When Ag2ZnGeTe4 [I-42m] is calculated with r2SCAN, the lowest optical phonon frequency at Γ (imaginary shown as negative) is 33.68 cm-1.
When copper selenophosphate [P-43m] is calculated with HISS, the lowest optical phonon frequency at Γ (imaginary shown as negative) is 53.94 cm-1.